DFT results

gamma-TiCu (P4/nmm), neutral Ti vacancy (VTi), 32-atom cell | GGA-PBE (remark: doubtful: the result may have an error that comes from the set-up or the analysis) | mean outward NN displacement Δr around the defect -0.067 Å
alpha-hafnium, substitutional Ta impurity (TaHf), 1 in 36 | GGA-PBEsol | lattice parameter a 3.147 Å | cell length c 4.994 Å | mean dopant–neighbour distance over the 12 closest atoms 3.091 Å | relative change in mean atomic volume -0.504 %